Simulation summary

La8O10F3 (space group R-3m)
functional: DFT (r2SCAN)
average volume per atom: 16 Å3/atom

rhombohedral Bi₂₆S₃Se₈Te₁₁Th (space group R3)
functional: vdW-DF-cx
net magnetization: 0.0 μ_B/atom